Calculated properties

| crystal | case | theory | result |
|---|---|---|---|
| gaseous BHEt | name: ethylhydridoboron | ωB97M-V//ωB97X-D3(BJ) | B 2p share of the orbital emptied by vertical ionization 65 %; B 2s share of the orbital emptied by vertical ionization 14 %; H 1s share of the orbital emptied by vertical ionization 9 %; share of the orbital emptied by vertical ionization that lies outside the free atoms' occupied shells 7 %; root-mean-square radius of the orbital emptied by vertical ionization 1.5 Å |
| gaseous BCl2(NH3) | name: amminedichloroboron | ωB97M-V//ωB97X-D3(BJ) | B 2p share of the orbital emptied by vertical ionization 40 %; Cl 3p share of the orbital emptied by vertical ionization 22 %; B 2s share of the orbital emptied by vertical ionization 17 %; H 1s share of the orbital emptied by vertical ionization 5 %; share of the orbital emptied by vertical ionization that lies outside the free atoms' occupied shells 13 %; root-mean-square radius of the orbital emptied by vertical ionization 1.7 Å |
| gaseous BMe(OMe) | name: methoxo(methyl)boron | ωB97M-V//ωB97X-D3(BJ) | B 2p share of the orbital emptied by vertical ionization 46 %; B 2s share of the orbital emptied by vertical ionization 23 %; O 2p share of the orbital emptied by vertical ionization 9 %; H 1s share of the orbital emptied by vertical ionization 7 %; C 2p share of the orbital emptied by vertical ionization 4 %; share of the orbital emptied by vertical ionization that lies outside the free atoms' occupied shells 9 % |
| gaseous BMeCl | name: chloro(methyl)boron | ωB97M-V//ωB97X-D3(BJ) | B 2p share of the orbital emptied by vertical ionization 44 %; B 2s share of the orbital emptied by vertical ionization 21 %; Cl 3p share of the orbital emptied by vertical ionization 15 %; H 1s share of the orbital emptied by vertical ionization 6 %; share of the orbital emptied by vertical ionization that lies outside the free atoms' occupied shells 10 %; root-mean-square radius of the orbital emptied by vertical ionization 1.6 Å |
| gaseous BHF | name: fluorohydridoboron | ωB97M-V//ωB97X-D3(BJ) | B 2p share of the orbital emptied by vertical ionization 49 %; B 2s share of the orbital emptied by vertical ionization 25 %; F 2p share of the orbital emptied by vertical ionization 9 %; H 1s share of the orbital emptied by vertical ionization 8 %; share of the orbital emptied by vertical ionization that lies outside the free atoms' occupied shells 9 %; root-mean-square radius of the orbital emptied by vertical ionization 1.3 Å |
| gaseous BMe(OiPr) | name: isopropoxo(methyl)boron | ωB97M-V//ωB97X-D3(BJ) | B 2p share of the orbital emptied by vertical ionization 46 %; B 2s share of the orbital emptied by vertical ionization 23 %; O 2p share of the orbital emptied by vertical ionization 9 %; H 1s share of the orbital emptied by vertical ionization 6 %; C 2p share of the orbital emptied by vertical ionization 5 %; share of the orbital emptied by vertical ionization that lies outside the free atoms' occupied shells 9 % |
| gaseous BH(NEtMe) | name: (ethylmethylamido)hydridoboron | ωB97M-V//ωB97X-D3(BJ) | B 2p share of the orbital emptied by vertical ionization 65 %; B 2s share of the orbital emptied by vertical ionization 18 %; H 1s share of the orbital emptied by vertical ionization 5 %; share of the orbital emptied by vertical ionization that lies outside the free atoms' occupied shells 6 %; root-mean-square radius of the orbital emptied by vertical ionization 1.4 Å |
| gaseous BMeEt | name: ethyl(methyl)boron | ωB97M-V//ωB97X-D3(BJ) | B 2p share of the orbital emptied by vertical ionization 57 %; B 2s share of the orbital emptied by vertical ionization 15 %; H 1s share of the orbital emptied by vertical ionization 13 %; C 2p share of the orbital emptied by vertical ionization 5 %; share of the orbital emptied by vertical ionization that lies outside the free atoms' occupied shells 8 %; root-mean-square radius of the orbital emptied by vertical ionization 1.6 Å |